Relaxed structures from a DFT study of Cl on S's site next to O on S's site in MoS2 (P63/mmc); 2H polytype, at the measured lattice

They can include metastable forms, forms that only their symmetry keeps from distorting, and reference structures, such as a clean host or a free molecule. Many lattices were held, and may come from another functional. Learned potentials proposed many of the starting structures, and made any amorphous part.

A supercell with the defect (1 Cl, 24 Mo, 1 O and 46 S atoms, charge +1), relaxed in r2SCAN:
72
Lattice="0 10.9777 0 9.507 -5.4889 0 -3.169 0 -12.324" pbc="T T T"
S 6.272 -1.811 -10.794
S 1.591 0.844 -10.794
S 4.738 0.843 -10.793
S -1.61 0.922 -10.81
S 3.165 3.629 -10.811
S -0.005 3.655 -10.819
S 6.334 3.654 -10.819
S -1.569 6.41 -10.811
S 1.631 6.439 -10.796
S 4.698 6.44 -10.796
S 0.057 9.167 -10.795
O 3.164 -1.836 -10.211
Mo 6.305 -3.649 -9.251
Mo -0.012 1.821 -9.26
Mo 6.34 1.821 -9.26
Mo -1.589 4.577 -9.26
Mo 1.585 4.565 -9.26
Mo 4.742 4.565 -9.259
Mo 0.023 7.329 -9.251
Mo -1.59 10.065 -9.26
Mo 1.618 -0.944 -9.202
Mo 4.71 -0.943 -9.202
Mo 3.164 1.795 -9.249
Mo 3.163 7.357 -9.202
S 6.342 -1.815 -7.695
S -1.606 0.92 -7.705
S 1.558 0.905 -7.695
S 4.771 0.905 -7.695
S 3.164 3.636 -7.705
S -0.005 3.654 -7.711
S 6.334 3.654 -7.71
S -1.572 6.409 -7.705
S 1.593 6.381 -7.694
S 4.735 6.381 -7.694
S -0.013 9.162 -7.695
Cl 3.164 -1.837 -7.475
S 6.338 -3.654 -4.628
S 1.582 -0.906 -4.617
S 4.755 -0.905 -4.621
S 7.925 -0.908 -4.628
S 0.001 1.837 -4.624
S 3.169 1.836 -4.623
S 6.338 1.836 -4.624
S 1.585 4.582 -4.624
S 4.754 4.581 -4.624
S 7.923 4.58 -4.624
S 0.001 7.326 -4.623
S 3.169 7.323 -4.617
Mo 7.923 -4.566 -3.072
Mo 3.172 -1.822 -3.067
Mo 6.341 -1.824 -3.077
Mo 1.585 0.924 -3.068
Mo 4.755 0.922 -3.069
Mo 7.923 0.92 -3.072
Mo 0 3.666 -3.072
Mo 3.17 3.666 -3.071
Mo 6.339 3.665 -3.072
Mo 1.585 6.41 -3.068
Mo 4.757 6.411 -3.07
Mo 0 9.154 -3.068
S 6.34 -3.648 -1.519
S 1.585 -0.908 -1.516
S 4.761 -0.911 -1.517
S 7.919 -0.911 -1.519
S -0.002 1.838 -1.517
S 3.17 1.837 -1.517
S 6.34 1.835 -1.518
S 1.584 4.579 -1.518
S 4.755 4.58 -1.518
S 7.921 4.582 -1.518
S -0.002 7.323 -1.517
S 3.172 7.325 -1.515

A supercell with the defect (1 Cl, 24 Mo, 1 O and 46 S atoms, charge +1), relaxed in HSE06:
72
Lattice="0 10.9777 0 9.507 -5.4889 0 -3.169 0 -12.324" pbc="T T T"
S 6.273 -1.811 -10.779
S 1.589 0.844 -10.779
S 4.739 0.844 -10.778
S -1.61 0.921 -10.796
S 3.164 3.628 -10.796
S -0.006 3.654 -10.803
S 6.333 3.654 -10.803
S -1.569 6.41 -10.796
S 1.631 6.436 -10.781
S 4.698 6.436 -10.781
S 0.054 9.167 -10.78
O 3.164 -1.837 -10.2
Mo 6.305 -3.65 -9.252
Mo -0.013 1.82 -9.261
Mo 3.163 1.794 -9.251
Mo 6.34 1.82 -9.261
Mo -1.589 4.577 -9.261
Mo 1.585 4.564 -9.261
Mo 4.742 4.564 -9.26
Mo 0.022 7.328 -9.253
Mo -1.591 10.066 -9.261
Mo 1.619 -0.946 -9.205
Mo 4.709 -0.945 -9.204
Mo 3.163 7.358 -9.204
S 6.341 -1.816 -7.713
S -1.607 0.919 -7.722
S 1.558 0.903 -7.713
S 4.77 0.904 -7.713
S 3.164 3.635 -7.722
S -0.006 3.653 -7.728
S 6.334 3.653 -7.727
S -1.572 6.408 -7.722
S 1.592 6.38 -7.712
S 4.735 6.38 -7.711
S -0.013 9.162 -7.713
Cl 3.164 -1.838 -7.502
S 6.339 -3.653 -4.609
S 1.583 -0.905 -4.6
S 4.755 -0.905 -4.604
S 7.925 -0.907 -4.609
S 0.001 1.838 -4.606
S 3.17 1.837 -4.605
S 6.339 1.837 -4.606
S 1.585 4.583 -4.605
S 4.755 4.582 -4.606
S 7.923 4.581 -4.606
S 0.002 7.326 -4.605
S 3.17 7.324 -4.6
Mo 7.923 -4.566 -3.07
Mo 3.172 -1.821 -3.066
Mo 6.341 -1.823 -3.074
Mo 1.585 0.924 -3.067
Mo 4.755 0.923 -3.068
Mo 7.924 0.921 -3.07
Mo 0 3.667 -3.07
Mo 3.171 3.667 -3.069
Mo 6.34 3.666 -3.07
Mo 1.586 6.411 -3.067
Mo 4.757 6.411 -3.068
Mo 0 9.155 -3.067
S 6.34 -3.647 -1.533
S 1.585 -0.907 -1.531
S 4.76 -0.909 -1.532
S 7.92 -0.909 -1.534
S -0.002 1.839 -1.532
S 3.171 1.838 -1.532
S 6.34 1.836 -1.532
S 1.584 4.58 -1.532
S 4.755 4.581 -1.533
S 7.922 4.583 -1.532
S -0.001 7.325 -1.532
S 3.172 7.326 -1.53

A supercell with the defect (1 Cl, 24 Mo, 1 O and 46 S atoms, charge +1), relaxed in PBEsol:
72
Lattice="0 10.9777 0 9.507 -5.4889 0 -3.169 0 -12.324" pbc="T T T"
S 6.275 -1.814 -10.789
S 1.587 0.842 -10.788
S 4.74 0.842 -10.787
S -1.611 0.917 -10.807
S 3.164 3.624 -10.807
S 6.333 3.65 -10.815
S -0.006 3.65 -10.815
S -1.57 6.406 -10.807
S 1.629 6.429 -10.791
S 4.698 6.43 -10.79
S 0.051 9.164 -10.79
O 3.164 -1.84 -10.21
Mo 6.305 -3.655 -9.25
Mo -0.015 1.817 -9.259
Mo 6.34 1.817 -9.259
Mo -1.589 4.573 -9.258
Mo 1.585 4.558 -9.258
Mo 4.741 4.558 -9.258
Mo 0.021 7.324 -9.251
Mo -1.593 10.062 -9.259
Mo 1.618 -0.95 -9.202
Mo 4.707 -0.949 -9.201
Mo 3.163 1.791 -9.248
Mo 3.162 7.355 -9.201
S 6.343 -1.819 -7.697
S -1.608 0.915 -7.707
S 1.556 0.901 -7.697
S 4.771 0.901 -7.697
S -0.007 3.649 -7.711
S 3.163 3.631 -7.706
S 6.334 3.649 -7.711
S -1.572 6.404 -7.706
S 1.591 6.374 -7.696
S 4.735 6.374 -7.696
S -0.016 9.158 -7.698
Cl 3.163 -1.843 -7.494
S 6.339 -3.65 -4.625
S 1.583 -0.901 -4.615
S 4.755 -0.9 -4.62
S 7.926 -0.903 -4.625
S 0.002 1.841 -4.621
S 3.17 1.841 -4.62
S 6.339 1.841 -4.621
S 1.587 4.587 -4.62
S 4.755 4.586 -4.621
S 7.924 4.584 -4.621
S 0.003 7.331 -4.62
S 3.17 7.328 -4.615
Mo 7.924 -4.562 -3.073
Mo 3.172 -1.817 -3.068
Mo 6.342 -1.819 -3.078
Mo 1.586 0.928 -3.069
Mo 4.756 0.927 -3.071
Mo 7.925 0.925 -3.073
Mo 0.002 3.671 -3.073
Mo 3.171 3.671 -3.071
Mo 6.34 3.67 -3.072
Mo 1.586 6.415 -3.068
Mo 4.758 6.415 -3.071
Mo 0.001 9.159 -3.069
S 6.341 -3.644 -1.525
S 1.586 -0.903 -1.52
S 4.76 -0.905 -1.524
S 7.921 -0.905 -1.525
S -0.002 1.843 -1.521
S 3.171 1.842 -1.52
S 6.341 1.839 -1.522
S 1.585 4.584 -1.521
S 4.756 4.585 -1.522
S 7.922 4.586 -1.521
S -0.001 7.328 -1.52
S 3.173 7.33 -1.519

A supercell with the defect (1 Cl, 24 Mo, 1 O and 46 S atoms, charge +1), relaxed in RPBE:
72
Lattice="0 10.9777 0 9.507 -5.4889 0 -3.169 0 -12.324" pbc="T T T"
S 6.276 -1.814 -10.809
S 1.589 0.844 -10.809
S 4.74 0.844 -10.808
S -1.609 0.918 -10.825
S 3.164 3.626 -10.825
S -0.005 3.651 -10.833
S 6.334 3.651 -10.833
S -1.57 6.407 -10.825
S 1.628 6.432 -10.811
S 4.7 6.432 -10.811
S 0.052 9.164 -10.81
O 3.165 -1.839 -10.246
Mo 6.307 -3.654 -9.254
Mo -0.013 1.818 -9.262
Mo 3.164 1.794 -9.251
Mo 6.34 1.818 -9.262
Mo -1.588 4.574 -9.262
Mo 1.585 4.56 -9.261
Mo 4.742 4.56 -9.261
Mo 0.021 7.324 -9.254
Mo -1.592 10.062 -9.262
Mo 1.615 -0.946 -9.209
Mo 4.712 -0.946 -9.208
Mo 3.163 7.351 -9.208
S 6.344 -1.819 -7.685
S -1.606 0.916 -7.693
S 1.557 0.903 -7.685
S 4.772 0.903 -7.685
S 3.164 3.633 -7.694
S -0.006 3.65 -7.698
S 6.334 3.65 -7.698
S -1.572 6.406 -7.693
S 1.591 6.376 -7.684
S 4.736 6.376 -7.684
S -0.015 9.159 -7.686
Cl 3.164 -1.841 -7.478
S 6.338 -3.65 -4.636
S 1.583 -0.902 -4.626
S 4.756 -0.902 -4.629
S 7.924 -0.905 -4.637
S 0.001 1.84 -4.634
S 3.17 1.839 -4.633
S 6.338 1.839 -4.634
S 1.585 4.585 -4.633
S 4.755 4.585 -4.634
S 7.923 4.584 -4.634
S 0.001 7.329 -4.633
S 3.17 7.326 -4.626
Mo 7.923 -4.563 -3.068
Mo 3.172 -1.818 -3.063
Mo 6.341 -1.82 -3.071
Mo 1.585 0.927 -3.065
Mo 4.755 0.925 -3.066
Mo 7.924 0.923 -3.069
Mo 0 3.67 -3.068
Mo 3.17 3.67 -3.069
Mo 6.339 3.669 -3.069
Mo 1.585 6.414 -3.065
Mo 4.758 6.414 -3.066
Mo 0 9.158 -3.066
S 6.34 -3.644 -1.5
S 1.585 -0.904 -1.5
S 4.761 -0.907 -1.499
S 7.919 -0.908 -1.501
S -0.002 1.842 -1.501
S 3.17 1.841 -1.502
S 6.34 1.838 -1.502
S 1.584 4.582 -1.502
S 4.755 4.583 -1.503
S 7.921 4.585 -1.503
S -0.001 7.327 -1.501
S 3.172 7.328 -1.499
